Task: estimate the RPBE-D3//r2SCAN+rVV10 result for Cl2/β-Si3N4(0001) with 6.0 OH and 6.0 NH per nm² (molecular adsorbate, areal density 0.67 nm⁻²) (remark: not checked against measurements; the surface is metastable, as it has a lower form).
Answer: Ead (negative values indicate attraction to the surface) -0.29 eV

Q: What does r2SCAN+rVV10 give for BuSH adsorbed on TiN(111), with a full layer of NH in the places of the next N (molecular adsorbate, areal density 1.08 nm⁻²) (remark: not checked against measurements; an idealized termination)?
A: The Ead (negative values indicate attraction to the surface) is -0.61 eV.

Task: estimate the HSE06-D3//r2SCAN+rVV10 result for pyrrole adsorbed on amorphous SiO2 with 2.1 OSiMe3 and 2.1 OH per nm² (coverage 0.69 per nm², intact) (remark: not checked against measurements; distant slab atoms move, so it may depend on the cell's size; one small patch, and a learned potential made the glass; the surface is metastable, as it has a lower form).
Answer: Ead (negative values indicate attraction to the surface) -0.61 eV

Q: What does r2SCAN+rVV10 give for SiMeCl3 adsorbed on bare Ir(111) (molecular adsorbate, areal density 0.98 nm⁻²) (remark: this method missed its lab check; at best metastable, as a reacted form is lower in r2SCAN+rVV10)?
A: The Ead (negative values indicate attraction to the surface) is -0.65 eV.

Task: estimate the vdW-DF2 result for Hf(MeCp)2Me(OMe) adsorbed on bare Cu(111) (molecular adsorbate, areal density 0.67 nm⁻²) (remark: the same calculation in r2SCAN+rVV10 missed its lab check).
Answer: Ead (negative values indicate attraction to the surface) -0.72 eV

Task: estimate the r2SCAN+rVV10//rev-vdW-DF2 result for CH3Cl adsorbed on Si-terminated C54-TiSi2(111) (remark: the same calculation in rev-vdW-DF2 missed its lab check).
Answer: adsorption energy, with more negative values meaning stronger binding -0.34 eV and formation energy taking CH4(g), HCl(g) and H2(g) as reference states 0.60 eV

Q: What does RPA@PBEsol//r2SCAN+rVV10 give for adsorbed NH3 on a hydroxylated rutile SnO2(110) slab with 4.7 terminal OH and 4.7 bridging OH per square nanometre (molecular adsorbate, areal density 0.78 nm⁻²) (remark: not checked against measurements; depends on the slab's thickness; at best metastable, as a reacted form is lower in r2SCAN+rVV10)?
A: The Ead (negative values indicate attraction to the surface) is -0.44 eV.

Task: estimate the HSE06-D3//r2SCAN+rVV10 result for (2,4-dimethylpentadienyl)(ethylcyclopentadienyl)ruthenium adsorbed on 4H-SiC(0001), with one OH on each top Si atom (coverage 1.02 per nm², intact) (remark: not checked against measurements; an idealized termination).
Answer: Ead (negative values indicate attraction to the surface) -0.79 eV

Q: What does RPBE//rev-vdW-DF2 give for CO2 adsorbed on Si-terminated ZrSi2(021) (axes c < a < b) (remark: the same calculation in rev-vdW-DF2 missed its lab check)?
A: The adsorption energy, with more negative values meaning stronger binding is 0.10 eV and the formation energy taking H2O(g), CH4(g) and H2(g) as reference states is 2.12 eV.

Q: What does rev-vdW-DF2 give for SiH4 adsorbed on Ru(0001) already carrying 11.8 O adatoms per square nanometre (1.02 nm² of surface per periodic cell) (remark: this method missed its lab check on clean surfaces; it may split as it lands)?
A: The adsorption energy, with more negative values meaning stronger binding is -0.23 eV.

Q: What does ωB97M-V//r2SCAN+rVV10 give for tBuOH adsorbed on hydroxylated monoclinic HfO2(-111), with 2.3 terminal OH and 2.3 bridging OH per nm² (coverage 0.76 per nm², intact) (remark: not checked against measurements)?
A: The Ead (negative values indicate attraction to the surface) is -1.51 eV.

Task: estimate the r2SCAN+rVV10 result for NH3 adsorbed on the clean anatase TiO2(101) surface (molecular adsorbate, areal density 0.86 nm⁻²).
Answer: Ead (negative values indicate attraction to the surface) -1.30 eV